Calculated properties

[vdW-DF2] Cs3SO4Br (space group #215): formation energy per atom = -1.85 eV/atom
[HSE06] MgZn2SSe2 (space group #44): calculated energy gap = 2.87 eV
[r2SCAN] Ag2SnTe3 (space group Cmc21): formation energy per atom = -0.15 eV/atom
[PET-OMAD-S (machine-learned potential)] Heusler TaRu2Al (space group Fm-3m): Hill shear modulus = 133.0 GPa, Hill-averaged Young's modulus = 336.2 GPa, elastic tensor component C11 = 416.9 GPa, elastic tensor component C12 = 147.1 GPa, elastic tensor component C44 = 131.8 GPa, Poisson's ratio (Hill) = 0.264
[rMS-RPBEl] MnCoTe (space group F-43m), -1.5% uniaxial strain along [111]: total magnetic moment per atom = 1.33 μ_B/atom
[HSE06] Al2PAsO8 (space group #65), +1.2% shear strain between [001] and [100] (remark: without LO-TO splitting): highest optical phonon frequency at Γ = 912 cm-1
[HSE06] Mg3Hg3Se2S4 (space group #8): mean Mg-site bond distance (CN = 4) = 2.515 Å
[r2SCAN] BaNi2Ti2O7 (space group I4/mmm) (remark: not the ground state; without LO-TO splitting): highest optical phonon frequency at Γ = 652 cm-1
[G0W0+BSE] MoZnInF6 (space group P312): binding energy of the lowest Q = 0 exciton = 3.936 eV
[r2SCAN] Ge5C (space group #4): lowest zone-center optical phonon frequency (negative if imaginary) = 59.84 cm-1
[PBEsol] calcium scandium oxide (Ca4Sc6O13) (space group #217): atomic volume = 17.6 A^3/atom
[LDA] Ga3AlN3P (space group P3m1): DOS within ~0.2 eV of E_F = 0.058 states/eV per atom
[PBEsol] silver palladium phosphide (AgPdP) (space group #216): lowest zone-center optical phonon frequency (negative if imaginary) = 131.5 cm-1, electron-phonon coupling constant λ = 0.604, electronic mean free path ℓ at 300 K = 4.569 nm
[PET-OMat-S (machine-learned potential)] Ru-Ir compound RuIr (space group #187): formation energy per atom = -0.03 eV/atom
[HSE06] InAl4P3As2 (space group Imm2), -3.6% biaxial strain in the (001) plane: lowest zone-center optical phonon frequency (negative if imaginary) = 62.52 cm-1
[PBEsol+DMFT] NbAu5 (space group P2/m): largest persistent d-electron local moment in the paramagnet = 0.650 μ_B, largest instantaneous d-shell moment m_inst = 1.901 μ_B, quasiparticle mass renormalisation = 1.333